First-principles data

binary-encounter-Bethe (BEB) theory on Hartree-Fock orbitals with an ωB97M-V threshold predicts that gaseous TiCl3(OSiH3) (name: trichloro(siloxo)titanium) (remark: not checked against measurements; Hartree-Fock's electronic state may differ from DFT's) has a total electron-impact ionization cross section at 12 eV of 0.0604 Å², a total electron-impact ionization cross section at 15 eV of 1.32 Å², a total electron-impact ionization cross section at 20 eV of 5.37 Å², a total electron-impact ionization cross section at 30 eV of 11.0 Å², a total electron-impact ionization cross section at 50 eV of 15.5 Å² and a total electron-impact ionization cross section at 70 eV of 16.5 Å².
binary-encounter-Bethe (BEB) theory on Hartree-Fock orbitals with an ωB97M-V threshold predicts that gaseous SOCl2 (name: thionyl chloride) (remark: not checked against measurements) has a total electron-impact ionization cross section at 12 eV of 0.0853 Å², a total electron-impact ionization cross section at 15 eV of 0.791 Å², a total electron-impact ionization cross section at 20 eV of 2.83 Å², a total electron-impact ionization cross section at 30 eV of 6.04 Å², a total electron-impact ionization cross section at 50 eV of 8.92 Å² and a total electron-impact ionization cross section at 70 eV of 9.68 Å².
binary-encounter-Bethe (BEB) theory on Hartree-Fock orbitals with an ωB97M-V threshold gives gaseous ICl2 (name: iodine dichloride) (remark: not checked against measurements; its ionization threshold is unsure) a total electron-impact ionization cross section at 12 eV of 0.282 Å², a total electron-impact ionization cross section at 15 eV of 1.62 Å², a total electron-impact ionization cross section at 20 eV of 4.47 Å², a total electron-impact ionization cross section at 30 eV of 7.96 Å², a total electron-impact ionization cross section at 50 eV of 10.6 Å² and a total electron-impact ionization cross section at 70 eV of 10.9 Å².
binary-encounter-Bethe (BEB) theory on Hartree-Fock orbitals with an ωB97M-V threshold predicts that gaseous GeH2MeCl (name: chloro(methyl)germane) (remark: not checked against measurements) has a total electron-impact ionization cross section at 12 eV of 0.164 Å², a total electron-impact ionization cross section at 15 eV of 1.25 Å², a total electron-impact ionization cross section at 20 eV of 3.74 Å², a total electron-impact ionization cross section at 30 eV of 7.16 Å², a total electron-impact ionization cross section at 50 eV of 9.71 Å² and a total electron-impact ionization cross section at 70 eV of 10.1 Å².
binary-encounter-Bethe (BEB) theory on Hartree-Fock orbitals with an ωB97M-V threshold gives gaseous Ge(tBu)Cl3 (name: (tert-butyl)trichlorogermane) (remark: not checked against measurements) a total electron-impact ionization cross section at 12 eV of 0.216 Å², a total electron-impact ionization cross section at 15 eV of 1.88 Å², a total electron-impact ionization cross section at 20 eV of 6.92 Å², a total electron-impact ionization cross section at 30 eV of 14.3 Å², a total electron-impact ionization cross section at 50 eV of 20.5 Å² and a total electron-impact ionization cross section at 70 eV of 21.7 Å².
binary-encounter-Bethe (BEB) theory on Hartree-Fock orbitals with an ωB97M-V threshold predicts that gaseous BH2(NH2) (name: aminoborane) (remark: not checked against measurements) has a total electron-impact ionization cross section at 12 eV of 0.0550 Å², a total electron-impact ionization cross section at 15 eV of 0.548 Å², a total electron-impact ionization cross section at 20 eV of 1.63 Å², a total electron-impact ionization cross section at 30 eV of 3.35 Å², a total electron-impact ionization cross section at 50 eV of 4.76 Å² and a total electron-impact ionization cross section at 70 eV of 5.06 Å².
binary-encounter-Bethe (BEB) theory on Hartree-Fock orbitals with an ωB97M-V threshold gives gaseous PO(OMe) (name: methoxooxophosphorus) (remark: not checked against measurements) a total electron-impact ionization cross section at 12 eV of 0.113 Å², a total electron-impact ionization cross section at 15 eV of 0.587 Å², a total electron-impact ionization cross section at 20 eV of 2.06 Å², a total electron-impact ionization cross section at 30 eV of 4.69 Å², a total electron-impact ionization cross section at 50 eV of 7.17 Å² and a total electron-impact ionization cross section at 70 eV of 7.93 Å².
binary-encounter-Bethe (BEB) theory on Hartree-Fock orbitals with an ωB97M-V threshold gives gaseous ZnCl2(thf) (name: dichloro(tetrahydrofuran)zinc) (remark: not checked against measurements) a total electron-impact ionization cross section at 12 eV of 0.362 Å², a total electron-impact ionization cross section at 15 eV of 2.28 Å², a total electron-impact ionization cross section at 20 eV of 6.32 Å², a total electron-impact ionization cross section at 30 eV of 12.4 Å², a total electron-impact ionization cross section at 50 eV of 17.9 Å² and a total electron-impact ionization cross section at 70 eV of 19.3 Å².
binary-encounter-Bethe (BEB) theory on Hartree-Fock orbitals with an ωB97M-V threshold gives gaseous BMe(OH)2 (name: dihydroxy(methyl)borane) (remark: not checked against measurements) a total electron-impact ionization cross section at 12 eV of 0.0111 Å², a total electron-impact ionization cross section at 15 eV of 0.347 Å², a total electron-impact ionization cross section at 20 eV of 1.81 Å², a total electron-impact ionization cross section at 30 eV of 4.40 Å², a total electron-impact ionization cross section at 50 eV of 6.86 Å² and a total electron-impact ionization cross section at 70 eV of 7.64 Å².
binary-encounter-Bethe (BEB) theory on Hartree-Fock orbitals with an ωB97M-V threshold gives gaseous GaMe2(CF3) (name: dimethyl(trifluoromethyl)gallium) (remark: not checked against measurements) a total electron-impact ionization cross section at 12 eV of 0.219 Å², a total electron-impact ionization cross section at 15 eV of 0.767 Å², a total electron-impact ionization cross section at 20 eV of 2.89 Å², a total electron-impact ionization cross section at 30 eV of 6.83 Å², a total electron-impact ionization cross section at 50 eV of 10.8 Å² and a total electron-impact ionization cross section at 70 eV of 12.2 Å².
binary-encounter-Bethe (BEB) theory on Hartree-Fock orbitals with an ωB97M-V threshold predicts that gaseous Zr(O)H2 (name: dihydridooxozirconium) (remark: not checked against measurements; Hartree-Fock's electronic state may differ from DFT's) has a total electron-impact ionization cross section at 12 eV of 0.324 Å², a total electron-impact ionization cross section at 15 eV of 1.47 Å², a total electron-impact ionization cross section at 20 eV of 3.25 Å², a total electron-impact ionization cross section at 30 eV of 5.26 Å², a total electron-impact ionization cross section at 50 eV of 6.67 Å² and a total electron-impact ionization cross section at 70 eV of 6.96 Å².
binary-encounter-Bethe (BEB) theory on Hartree-Fock orbitals with an ωB97M-V threshold predicts that gaseous Nb(O)H3 (name: trihydridooxoniobium) (remark: not checked against measurements; Hartree-Fock's electronic state may differ from DFT's) has a total electron-impact ionization cross section at 12 eV of 0.0529 Å², a total electron-impact ionization cross section at 15 eV of 0.883 Å², a total electron-impact ionization cross section at 20 eV of 2.70 Å², a total electron-impact ionization cross section at 30 eV of 4.95 Å², a total electron-impact ionization cross section at 50 eV of 6.58 Å² and a total electron-impact ionization cross section at 70 eV of 6.97 Å².
binary-encounter-Bethe (BEB) theory on Hartree-Fock orbitals with an ωB97M-V threshold gives gaseous ZnEtCl (name: chloro(ethyl)zinc) (remark: not checked against measurements) a total electron-impact ionization cross section at 12 eV of 0.254 Å², a total electron-impact ionization cross section at 15 eV of 1.49 Å², a total electron-impact ionization cross section at 20 eV of 4.07 Å², a total electron-impact ionization cross section at 30 eV of 7.62 Å², a total electron-impact ionization cross section at 50 eV of 10.6 Å² and a total electron-impact ionization cross section at 70 eV of 11.3 Å².
binary-encounter-Bethe (BEB) theory on Hartree-Fock orbitals with an ωB97M-V threshold predicts that gaseous Zn(CF3)2 (name: bis(trifluoromethyl)zinc) (remark: not checked against measurements) has a total electron-impact ionization cross section at 12 eV of 0.0451 Å², a total electron-impact ionization cross section at 15 eV of 0.288 Å², a total electron-impact ionization cross section at 20 eV of 1.05 Å², a total electron-impact ionization cross section at 30 eV of 3.99 Å², a total electron-impact ionization cross section at 50 eV of 7.81 Å² and a total electron-impact ionization cross section at 70 eV of 9.62 Å².
binary-encounter-Bethe (BEB) theory on Hartree-Fock orbitals with an ωB97M-V threshold gives gaseous AlH2(vinyl) (name: dihydrido(vinyl)aluminium) (remark: not checked against measurements) a total electron-impact ionization cross section at 12 eV of 0.360 Å², a total electron-impact ionization cross section at 15 eV of 1.57 Å², a total electron-impact ionization cross section at 20 eV of 3.70 Å², a total electron-impact ionization cross section at 30 eV of 6.53 Å², a total electron-impact ionization cross section at 50 eV of 8.48 Å² and a total electron-impact ionization cross section at 70 eV of 8.68 Å².
binary-encounter-Bethe (BEB) theory on Hartree-Fock orbitals with an ωB97M-V threshold predicts that gaseous InCl3(CO) (name: carbonyltrichloroindium) (remark: not checked against measurements) has a total electron-impact ionization cross section at 12 eV of 0.128 Å², a total electron-impact ionization cross section at 15 eV of 1.81 Å², a total electron-impact ionization cross section at 20 eV of 5.22 Å², a total electron-impact ionization cross section at 30 eV of 9.91 Å², a total electron-impact ionization cross section at 50 eV of 14.0 Å² and a total electron-impact ionization cross section at 70 eV of 15.0 Å².
binary-encounter-Bethe (BEB) theory on Hartree-Fock orbitals with an ωB97M-V threshold gives gaseous TaF4(NHtBu) (name: (tert-butylamido)tetrafluorotantalum) (remark: not checked against measurements; Hartree-Fock's electronic state may differ from DFT's) a total electron-impact ionization cross section at 12 eV of 0.208 Å², a total electron-impact ionization cross section at 15 eV of 0.790 Å², a total electron-impact ionization cross section at 20 eV of 3.58 Å², a total electron-impact ionization cross section at 30 eV of 9.63 Å², a total electron-impact ionization cross section at 50 eV of 15.6 Å² and a total electron-impact ionization cross section at 70 eV of 17.8 Å².
binary-encounter-Bethe (BEB) theory on Hartree-Fock orbitals with an ωB97M-V threshold predicts that gaseous MoF3Cl2 (name: dichlorotrifluoromolybdenum) (remark: not checked against measurements; its ionization threshold is unsure; Hartree-Fock's electronic state may differ from DFT's) has a total electron-impact ionization cross section at 12 eV of 0.237 Å², a total electron-impact ionization cross section at 15 eV of 0.855 Å², a total electron-impact ionization cross section at 20 eV of 2.82 Å², a total electron-impact ionization cross section at 30 eV of 6.59 Å², a total electron-impact ionization cross section at 50 eV of 10.3 Å² and a total electron-impact ionization cross section at 70 eV of 11.5 Å².
binary-encounter-Bethe (BEB) theory on Hartree-Fock orbitals with an ωB97M-V threshold predicts that gaseous TiF4(SMe2) (name: (dimethyl sulfide)tetrafluorotitanium) (remark: not checked against measurements; Hartree-Fock's electronic state may differ from DFT's) has a total electron-impact ionization cross section at 12 eV of 0.287 Å², a total electron-impact ionization cross section at 15 eV of 0.857 Å², a total electron-impact ionization cross section at 20 eV of 2.91 Å², a total electron-impact ionization cross section at 30 eV of 7.61 Å², a total electron-impact ionization cross section at 50 eV of 12.3 Å² and a total electron-impact ionization cross section at 70 eV of 14.0 Å².
binary-encounter-Bethe (BEB) theory on Hartree-Fock orbitals with an ωB97M-V threshold gives gaseous FeO(OH)2 (name: dihydroxooxoiron) (remark: not checked against measurements; its ionization threshold is unsure; Hartree-Fock's electronic state may differ from DFT's) a total electron-impact ionization cross section at 12 eV of 0.0563 Å², a total electron-impact ionization cross section at 15 eV of 0.376 Å², a total electron-impact ionization cross section at 20 eV of 1.63 Å², a total electron-impact ionization cross section at 30 eV of 3.86 Å², a total electron-impact ionization cross section at 50 eV of 6.18 Å² and a total electron-impact ionization cross section at 70 eV of 7.08 Å².
binary-encounter-Bethe (BEB) theory on Hartree-Fock orbitals with an ωB97M-V threshold predicts that gaseous TaCl5(PH3) (name: pentachloro(phosphine)tantalum) (remark: not checked against measurements; Hartree-Fock's electronic state may differ from DFT's) has a total electron-impact ionization cross section at 12 eV of 0.235 Å², a total electron-impact ionization cross section at 15 eV of 2.32 Å², a total electron-impact ionization cross section at 20 eV of 8.07 Å², a total electron-impact ionization cross section at 30 eV of 15.7 Å², a total electron-impact ionization cross section at 50 eV of 21.8 Å² and a total electron-impact ionization cross section at 70 eV of 22.9 Å².
binary-encounter-Bethe (BEB) theory on Hartree-Fock orbitals with an ωB97M-V threshold predicts that gaseous InH3(C2H4) (name: (ethylene)trihydridoindium) (remark: not checked against measurements) has a total electron-impact ionization cross section at 12 eV of 0.764 Å², a total electron-impact ionization cross section at 15 eV of 2.08 Å², a total electron-impact ionization cross section at 20 eV of 4.39 Å², a total electron-impact ionization cross section at 30 eV of 7.51 Å², a total electron-impact ionization cross section at 50 eV of 10.1 Å² and a total electron-impact ionization cross section at 70 eV of 10.5 Å².
binary-encounter-Bethe (BEB) theory on Hartree-Fock orbitals with an ωB97M-V threshold predicts that gaseous TiF4(thf) (name: tetrafluoro(tetrahydrofuran)titanium) (remark: not checked against measurements; Hartree-Fock's electronic state may differ from DFT's) has a total electron-impact ionization cross section at 12 eV of 0.0620 Å², a total electron-impact ionization cross section at 15 eV of 0.473 Å², a total electron-impact ionization cross section at 20 eV of 2.68 Å², a total electron-impact ionization cross section at 30 eV of 8.02 Å², a total electron-impact ionization cross section at 50 eV of 13.6 Å² and a total electron-impact ionization cross section at 70 eV of 15.7 Å².
binary-encounter-Bethe (BEB) theory on Hartree-Fock orbitals with an ωB97M-V threshold predicts that gaseous PN (name: phosphorus mononitride) (remark: not checked against measurements) has a total electron-impact ionization cross section at 12 eV of 0.0250 Å², a total electron-impact ionization cross section at 15 eV of 0.711 Å², a total electron-impact ionization cross section at 20 eV of 1.87 Å², a total electron-impact ionization cross section at 30 eV of 3.44 Å², a total electron-impact ionization cross section at 50 eV of 4.63 Å² and a total electron-impact ionization cross section at 70 eV of 4.84 Å².